Relaxed structures from a DFT study of Ru on Si's site at the 90° Shockley partial in Si (Fd-3m)

They can include metastable forms and reference structures, such as a clean host or a free molecule. Learned potentials proposed many of the starting structures, and made any amorphous part.

The defect in the dipole's cell (RuSi575), relaxed in r2SCAN:
576
Lattice="18.8433 -18.9121 -0.0004 21.0148 18.9121 -0.0003 0 0 15.3992" pbc="T T T"
Si 16.462 -12.982 0.04
Si 23.084 -12.99 0.048
Si 18.677 -12.197 0.038
Si 25.257 -12.154 0.043
Si 11.935 -9.84 0.027
Si 18.643 -9.836 0
Si 25.229 -9.819 -0.002
Si 7.473 -6.655 0.049
Si 9.704 -5.786 0.046
Si 30.746 3.397 0.041
Si 30.729 5.809 0.032
Si 32.959 6.676 0.039
Si 26.264 9.032 0.014
Si 21.787 9.849 0.001
Si 28.495 9.857 0.031
Si 15.163 12.177 0.032
Si 21.751 12.21 0.036
Si 17.34 13 0.032
Si 23.967 12.995 0.047
Si 21.005 -16.151 0.096
Si 16.563 -15.342 0.075
Si 9.694 -3.369 0.068
Si 31.842 -2.937 0.068
Si 5.063 -2.748 0.105
Si 35.369 2.769 0.079
Si 8.647 2.897 0.131
Si 4.339 3.568 0.101
Si 17.239 15.352 0.079
Si 23.866 15.356 0.086
Si 19.416 16.161 0.085
Si 37.961 -0.39 0.152
Si 2.472 0.402 0.182
Si 35.716 0.413 0.185
Si 31.57 -0.64 0.326
Si 4.731 -0.393 0.256
Si 9.087 0.618 0.533
Si 29.436 -0.563 1.315
Si 11.359 0.629 1.428
Si 15.755 -0.393 1.699
Si 13.151 -3.47 1.827
Si 19.916 -3.537 1.846
Si 26.446 -3.547 1.841
Si 15.454 -2.738 1.827
Si 22.158 -2.735 1.85
Si 22.511 -0.396 1.82
Si 18.021 0.396 1.767
Si 24.826 0.378 1.825
Si 18.295 2.746 1.825
Si 11.777 2.911 1.789
Si 20.534 3.547 1.842
Si 13.992 3.599 1.809
Si 14.053 5.938 1.849
Si 15.3 -9.83 1.927
Si 21.952 -9.838 1.925
Si 28.519 -9.795 1.875
Si 17.531 -9.048 1.92
Si 24.148 -9.027 1.918
Si 30.726 -6.768 1.877
Si 17.566 -6.685 1.882
Si 24.174 -6.679 1.884
Si 13.086 -5.85 1.881
Si 19.8 -5.896 1.879
Si 26.38 -5.895 1.865
Si 28.641 -2.774 1.901
Si 25.019 2.728 1.858
Si 27.33 3.385 1.894
Si 27.371 5.801 1.916
Si 20.638 5.907 1.875
Si 16.259 6.707 1.871
Si 22.873 6.692 1.888
Si 9.686 6.8 1.867
Si 16.279 9.052 1.908
Si 22.902 9.057 1.92
Si 11.898 9.823 1.874
Si 25.134 9.838 1.933
Si 18.476 9.855 1.917
Si 17.692 -16.14 2.012
Si 19.89 -15.348 2.013
Si 13.102 -13.004 1.968
Si 19.788 -12.991 1.97
Si 15.326 -12.2 1.959
Si 21.986 -12.195 1.966
Si 10.816 -9.022 1.954
Si 10.828 -6.618 1.958
Si 32.907 -5.968 1.965
Si 6.317 -5.887 1.98
Si 32.839 -3.636 2.036
Si 6.242 -3.514 2.017
Si 34.979 -2.761 2.01
Si 8.464 -2.648 2.029
Si 31.973 2.686 1.991
Si 5.437 2.768 2.036
Si 34.19 3.539 1.989
Si 7.567 3.66 2.043
Si 7.508 5.992 1.973
Si 29.606 6.629 1.953
Si 29.612 9.034 1.953
Si 18.436 12.209 1.955
Si 25.107 12.212 1.965
Si 20.635 13.003 1.965
Si 20.527 15.36 2.006
Si 22.726 16.151 2.018
Si 1.4 -0.4 2.101
Si 34.677 -0.406 2.133
Si 39.003 0.41 2.09
Si 5.801 0.421 2.206
Si 32.433 0.354 2.233
Si 8.082 -0.311 2.393
Ru 28.438 0.069 3.321
Si 12.379 -0.302 3.422
Si 14.676 0.408 3.598
Si 12.027 -2.644 3.744
Si 19.099 -0.399 3.696
Si 21.361 0.404 3.707
Si 15.002 2.752 3.725
Si 10.774 3.759 3.74
Si 18.639 -9.841 3.85
Si 25.223 -9.827 3.847
Si 27.417 -9.051 3.802
Si 14.172 -9.042 3.848
Si 20.854 -9.048 3.845
Si 14.201 -6.662 3.81
Si 20.888 -6.69 3.809
Si 27.413 -6.731 3.79
Si 29.626 -6.048 3.796
Si 16.456 -5.898 3.801
Si 23.103 -5.886 3.806
Si 29.626 -3.743 3.785
Si 16.557 -3.535 3.758
Si 23.219 -3.531 3.779
Si 18.82 -2.748 3.761
Si 25.436 -2.717 3.768
Si 26.024 -0.402 3.752
Si 28.498 2.394 3.778
Si 21.626 2.756 3.762
Si 17.226 3.541 3.751
Si 23.892 3.535 3.772
Si 17.327 5.898 3.79
Si 23.983 5.899 3.806
Si 10.78 6.064 3.78
Si 12.998 6.745 3.778
Si 19.543 6.699 3.802
Si 26.24 6.656 3.817
Si 12.998 9.066 3.797
Si 19.571 9.058 3.837
Si 15.194 9.842 3.837
Si 21.787 9.848 3.848
Si 21.004 -16.153 3.946
Si 16.548 -15.348 3.928
Si 16.454 -12.988 3.891
Si 23.081 -12.994 3.897
Si 18.67 -12.202 3.889
Si 25.254 -12.161 3.892
Si 11.935 -9.842 3.877
Si 7.475 -6.656 3.898
Si 9.706 -5.786 3.895
Si 9.696 -3.37 3.917
Si 31.69 -2.755 3.899
Si 30.962 -0.461 3.935
Si 35.349 2.762 3.933
Si 30.72 3.398 3.885
Si 30.731 5.805 3.879
Si 32.955 6.674 3.888
Si 26.263 9.043 3.851
Si 28.497 9.856 3.878
Si 15.157 12.177 3.88
Si 21.751 12.209 3.884
Si 17.333 13.005 3.883
Si 23.968 12.994 3.894
Si 17.23 15.358 3.928
Si 23.867 15.356 3.935
Si 19.409 16.163 3.937
Si 5.063 -2.749 3.954
Si 37.928 -0.393 4.025
Si 2.473 0.401 4.033
Si 8.649 2.897 3.981
Si 4.338 3.566 3.951
Si 4.732 -0.393 4.106
Si 35.664 0.404 4.07
Si 9.092 0.618 4.384
Si 11.364 0.63 5.277
Si 28.535 -0.645 5.428
Si 15.753 -0.392 5.549
Si 22.426 -0.392 5.628
Si 18.019 0.396 5.614
Si 24.689 0.383 5.555
Si 11.779 2.912 5.638
Si 27.314 3.424 5.622
Si 28.517 -9.798 5.724
Si 30.727 -6.789 5.721
Si 17.558 -6.692 5.731
Si 24.15 -6.709 5.736
Si 26.356 -5.955 5.722
Si 13.086 -5.851 5.73
Si 19.791 -5.902 5.727
Si 26.401 -3.624 5.692
Si 13.151 -3.47 5.677
Si 19.901 -3.543 5.692
Si 28.627 -2.959 5.726
Si 15.453 -2.738 5.676
Si 22.136 -2.738 5.689
Si 18.294 2.745 5.672
Si 24.999 2.728 5.685
Si 20.532 3.547 5.686
Si 13.994 3.599 5.658
Si 27.356 5.821 5.723
Si 14.054 5.938 5.698
Si 20.637 5.907 5.722
Si 16.26 6.706 5.719
Si 22.871 6.695 5.732
Si 9.685 6.798 5.717
Si 11.901 9.808 5.723
Si 13.082 -13.02 5.818
Si 19.782 -12.997 5.819
Si 15.311 -12.213 5.81
Si 21.98 -12.204 5.816
Si 21.941 -9.851 5.775
Si 15.291 -9.84 5.777
Si 17.524 -9.056 5.769
Si 24.137 -9.05 5.769
Si 10.815 -9.024 5.803
Si 10.828 -6.618 5.808
Si 6.318 -5.887 5.828
Si 32.883 -5.929 5.781
Si 32.795 -3.578 5.811
Si 34.947 -2.748 5.843
Si 31.925 2.674 5.832
Si 34.161 3.517 5.846
Si 7.507 5.99 5.823
Si 29.601 6.625 5.794
Si 29.611 9.031 5.803
Si 16.278 9.051 5.754
Si 22.901 9.059 5.767
Si 25.134 9.839 5.777
Si 18.475 9.855 5.765
Si 18.434 12.211 5.802
Si 25.107 12.212 5.812
Si 20.634 13.001 5.812
Si 17.688 -16.143 5.859
Si 19.886 -15.352 5.862
Si 6.244 -3.515 5.866
Si 8.466 -2.648 5.878
Si 34.435 -0.424 5.926
Si 39.003 0.408 5.937
Si 5.438 2.767 5.886
Si 7.568 3.658 5.893
Si 20.526 15.357 5.852
Si 22.725 16.149 5.866
Si 1.4 -0.403 5.951
Si 32.044 0.292 5.974
Si 5.804 0.42 6.054
Si 8.086 -0.311 6.242
Si 12.381 -0.301 7.273
Si 14.677 0.409 7.45
Si 27.88 0.357 7.446
Si 19.091 -0.398 7.55
Si 25.634 -0.406 7.527
Si 27.418 -6.746 7.648
Si 29.638 -6.079 7.647
Si 16.554 -3.536 7.609
Si 23.184 -3.543 7.623
Si 25.402 -2.759 7.61
Si 18.816 -2.749 7.612
Si 12.027 -2.643 7.594
Si 21.347 0.407 7.557
Si 28.367 2.684 7.61
Si 15.002 2.754 7.576
Si 21.619 2.758 7.609
Si 17.226 3.539 7.6
Si 23.883 3.541 7.607
Si 10.776 3.759 7.59
Si 17.327 5.896 7.638
Si 10.781 6.064 7.63
Si 13 6.742 7.629
Si 13 9.062 7.649
Si 16.448 -12.994 7.739
Si 23.081 -12.996 7.747
Si 18.665 -12.207 7.737
Si 25.254 -12.165 7.743
Si 11.928 -9.847 7.727
Si 18.633 -9.847 7.7
Si 25.222 -9.833 7.699
Si 20.847 -9.055 7.695
Si 27.42 -9.062 7.657
Si 14.168 -9.047 7.697
Si 7.475 -6.656 7.747
Si 14.198 -6.665 7.66
Si 20.875 -6.697 7.659
Si 16.453 -5.9 7.651
Si 23.088 -5.898 7.656
Si 9.706 -5.786 7.745
Si 29.652 -3.779 7.657
Si 30.714 3.381 7.744
Si 30.712 5.798 7.736
Si 23.979 5.904 7.652
Si 19.543 6.698 7.65
Si 26.237 6.658 7.651
Si 32.944 6.665 7.74
Si 26.26 9.044 7.695
Si 19.571 9.057 7.684
Si 21.787 9.847 7.696
Si 15.189 9.856 7.673
Si 28.495 9.857 7.726
Si 15.147 12.198 7.701
Si 21.752 12.208 7.731
Si 17.327 13.011 7.725
Si 23.968 12.994 7.741
Si 21.004 -16.155 7.794
Si 16.542 -15.355 7.774
Si 9.696 -3.369 7.767
Si 31.762 -2.869 7.797
Si 5.065 -2.75 7.802
Si 37.867 -0.398 7.827
Si 35.566 0.386 7.843
Si 35.34 2.756 7.774
Si 8.65 2.896 7.831
Si 4.338 3.564 7.8
Si 17.216 15.365 7.763
Si 23.869 15.354 7.781
Si 19.397 16.163 7.773
Si 2.479 0.4 7.877
Si 4.737 -0.394 7.953
Si 31.25 -0.594 8.114
Si 9.094 0.618 8.235
Si 11.366 0.63 9.129
Si 29.043 -0.641 9.163
Si 15.754 -0.392 9.402
Si 26.417 -3.601 9.536
Si 13.152 -3.469 9.528
Si 19.896 -3.542 9.545
Si 28.627 -2.915 9.533
Si 15.453 -2.737 9.527
Si 22.13 -2.738 9.546
Si 22.385 -0.387 9.5
Si 18.018 0.397 9.471
Si 24.626 0.416 9.478
Si 18.293 2.747 9.524
Si 24.966 2.759 9.543
Si 11.78 2.912 9.489
Si 20.531 3.548 9.538
Si 27.264 3.504 9.546
Si 13.995 3.6 9.511
Si 15.293 -9.837 9.627
Si 21.943 -9.849 9.624
Si 28.52 -9.803 9.579
Si 17.525 -9.054 9.62
Si 24.138 -9.045 9.618
Si 30.737 -6.796 9.581
Si 17.557 -6.691 9.582
Si 24.157 -6.703 9.584
Si 32.911 -5.976 9.648
Si 13.086 -5.85 9.58
Si 19.789 -5.902 9.58
Si 26.361 -5.937 9.566
Si 14.054 5.941 9.552
Si 20.636 5.908 9.572
Si 27.335 5.877 9.592
Si 16.261 6.708 9.564
Si 22.871 6.696 9.582
Si 9.687 6.794 9.569
Si 16.278 9.054 9.592
Si 22.9 9.059 9.617
Si 11.904 9.802 9.579
Si 25.133 9.84 9.625
Si 18.476 9.855 9.612
Si 18.434 12.21 9.644
Si 17.687 -16.144 9.702
Si 19.886 -15.353 9.708
Si 13.09 -13.012 9.668
Si 19.782 -12.997 9.667
Si 15.317 -12.207 9.659
Si 21.98 -12.203 9.665
Si 10.815 -9.021 9.654
Si 10.828 -6.616 9.658
Si 6.317 -5.887 9.677
Si 32.853 -3.644 9.702
Si 6.243 -3.515 9.715
Si 34.982 -2.755 9.709
Si 8.465 -2.648 9.728
Si 38.979 0.403 9.745
Si 31.952 2.671 9.694
Si 5.438 2.766 9.735
Si 34.176 3.528 9.692
Si 7.567 3.657 9.743
Si 7.508 5.988 9.674
Si 29.596 6.636 9.651
Si 29.61 9.039 9.654
Si 25.106 12.213 9.661
Si 20.633 13.002 9.657
Si 20.525 15.359 9.692
Si 22.724 16.147 9.708
Si 1.385 -0.405 9.776
Si 34.589 -0.41 9.842
Si 5.804 0.42 9.903
Si 32.304 0.323 9.973
Si 8.086 -0.311 10.092
Si 12.383 -0.301 11.126
Si 28.051 0.325 11.154
Si 25.761 -0.397 11.34
Si 14.681 0.408 11.305
Si 12.028 -2.642 11.445
Si 19.087 -0.397 11.413
Si 21.339 0.411 11.435
Si 28.404 2.668 11.446
Si 15.005 2.753 11.428
Si 10.775 3.758 11.441
Si 18.639 -9.84 11.549
Si 25.224 -9.828 11.547
Si 27.42 -9.052 11.505
Si 14.171 -9.043 11.548
Si 20.854 -9.048 11.544
Si 14.199 -6.663 11.51
Si 20.884 -6.689 11.508
Si 27.422 -6.733 11.493
Si 29.639 -6.053 11.492
Si 16.454 -5.898 11.502
Si 23.099 -5.887 11.504
Si 29.65 -3.749 11.474
Si 16.554 -3.535 11.461
Si 23.203 -3.531 11.471
Si 18.816 -2.748 11.467
Si 25.425 -2.74 11.453
Si 21.612 2.762 11.467
Si 17.228 3.543 11.453
Si 23.872 3.551 11.477
Si 17.327 5.902 11.489
Si 23.973 5.913 11.51
Si 10.781 6.063 11.483
Si 12.998 6.747 11.485
Si 19.545 6.697 11.503
Si 26.225 6.685 11.521
Si 12.998 9.07 11.511
Si 19.571 9.057 11.535
Si 15.201 9.829 11.527
Si 21.788 9.846 11.548
Si 21.003 -16.154 11.641
Si 16.558 -15.344 11.623
Si 16.458 -12.985 11.588
Si 23.081 -12.994 11.596
Si 18.673 -12.2 11.587
Si 25.254 -12.162 11.592
Si 11.932 -9.842 11.577
Si 7.474 -6.652 11.598
Si 9.706 -5.783 11.595
Si 9.696 -3.368 11.618
Si 31.782 -2.891 11.644
Si 35.362 2.767 11.625
Si 30.734 3.394 11.591
Si 4.337 3.565 11.648
Si 30.721 5.808 11.584
Si 32.953 6.672 11.589
Si 26.255 9.062 11.554
Si 28.495 9.862 11.579
Si 15.172 12.159 11.56
Si 21.75 12.208 11.58
Si 17.342 12.999 11.578
Si 23.968 12.99 11.594
Si 17.249 15.352 11.618
Si 23.864 15.353 11.631
Si 19.422 16.16 11.628
Si 5.061 -2.75 11.651
Si 37.953 -0.392 11.693
Si 2.464 0.398 11.714
Si 35.706 0.411 11.721
Si 8.649 2.897 11.681
Si 4.726 -0.395 11.795
Si 31.332 -0.609 11.984
Si 9.091 0.618 12.085
Si 29.097 -0.607 12.994
Si 11.362 0.629 12.978
Si 15.759 -0.392 13.259
Si 22.45 -0.385 13.344
Si 18.027 0.397 13.336
Si 24.724 0.404 13.309
Si 11.779 2.911 13.339
Si 28.519 -9.794 13.428
Si 30.726 -6.757 13.441
Si 17.564 -6.686 13.432
Si 24.167 -6.69 13.432
Si 19.797 -5.896 13.429
Si 26.373 -5.918 13.413
Si 13.087 -5.849 13.431
Si 26.444 -3.578 13.382
Si 13.152 -3.469 13.379
Si 19.909 -3.537 13.395
Si 28.658 -2.878 13.374
Si 15.455 -2.737 13.38
Si 22.146 -2.732 13.394
Si 18.295 2.748 13.379
Si 24.989 2.753 13.391
Si 20.533 3.546 13.4
Si 27.284 3.491 13.382
Si 13.994 3.599 13.36
Si 14.055 5.938 13.402
Si 20.637 5.907 13.429
Si 27.345 5.868 13.435
Si 16.261 6.707 13.42
Si 22.873 6.693 13.445
Si 9.686 6.8 13.419
Si 11.896 9.831 13.435
Si 13.1 -13.003 13.518
Si 19.788 -12.991 13.518
Si 15.326 -12.2 13.509
Si 21.986 -12.197 13.515
Si 15.299 -9.83 13.477
Si 21.949 -9.842 13.474
Si 10.817 -9.019 13.504
Si 17.531 -9.049 13.47
Si 24.145 -9.035 13.468
Si 10.829 -6.615 13.508
Si 32.926 -6.004 13.491
Si 6.315 -5.886 13.529
Si 32.887 -3.684 13.53
Si 31.974 2.685 13.541
Si 34.194 3.54 13.542
Si 7.507 5.992 13.524
Si 29.602 6.638 13.501
Si 29.612 9.041 13.504
Si 16.28 9.052 13.456
Si 22.9 9.058 13.474
Si 25.134 9.835 13.491
Si 18.479 9.853 13.465
Si 18.439 12.207 13.501
Si 25.105 12.21 13.519
Si 20.638 13 13.512
Si 17.697 -16.139 13.556
Si 19.894 -15.348 13.559
Si 6.24 -3.513 13.565
Si 35.002 -2.762 13.55
Si 8.462 -2.648 13.578
Si 1.411 -0.401 13.64
Si 39.022 0.412 13.619
Si 5.435 2.768 13.585
Si 7.565 3.66 13.593
Si 20.531 15.357 13.552
Si 22.728 16.149 13.564
Si 34.676 -0.406 13.667
Si 32.425 0.35 13.77
Si 5.794 0.419 13.75
Si 8.078 -0.311 13.939
Si 12.377 -0.302 14.974
Si 28.112 0.355 15.013
Si 25.821 -0.391 15.221
Si 14.672 0.408 15.152
Si 27.427 -6.714 15.344
Si 16.562 -3.533 15.311
Si 23.217 -3.522 15.321
Si 18.827 -2.747 15.317
Si 25.442 -2.729 15.3
Si 12.025 -2.644 15.294
Si 19.126 -0.398 15.266
Si 21.404 0.4 15.292
Si 28.417 2.687 15.299
Si 15.002 2.752 15.277
Si 21.633 2.754 15.321
Si 17.225 3.542 15.304
Si 23.899 3.527 15.336
Si 10.774 3.759 15.289
Si 17.326 5.899 15.341
Si 10.78 6.064 15.33
Si 12.998 6.746 15.329
Si 14.174 -9.04 15.397
Si 20.858 -9.043 15.394
Si 27.425 -9.038 15.355
Si 14.203 -6.66 15.36
Si 20.891 -6.684 15.358
Si 29.63 -5.989 15.36
Si 16.458 -5.896 15.352
Si 23.107 -5.879 15.353
Si 29.653 -3.661 15.355
Si 23.986 5.893 15.365
Si 26.247 6.638 15.389
Si 19.542 6.699 15.355
Si 12.998 9.069 15.352
Si 19.571 9.058 15.388
Si 15.196 9.842 15.387
